First-principles data

compound; space group; system; method; remark; work function [eV]
HfAuN(100) surface; Pmmn; film 9.2 angstroms in thickness; HSE06; -; 3.73
PuCl3(0001) surface; P63/m; film 8.3 angstroms in thickness; PBEsol; doubtful; 5.39